Formula  Symmetry  System  Functional  Total (electronic + ionic) dielectric constant passed to AMSET  ħω_po [meV]
α-PdCl2  Pnnm  -  phonons at Γ and the response to a field (r2SCAN+rVV10)  5.7  21
monoclinic GaPN2  P2_1, no. 4  -  phonons at Γ and the response to a field (r2SCAN)  8.9  65
Mg2PoI2  R-3m  temperature: 300, bands: hse06, carriers: holes, doping: 19  phonons at Γ and the response to a field (r2SCAN+rVV10)  11.5  30
tetragonal CuBe2GaS4  I-4, no. 82  temperature: 300, bands: hse06, carriers: holes, doping: 19  phonons at Γ and the response to a field (r2SCAN)  8.4  50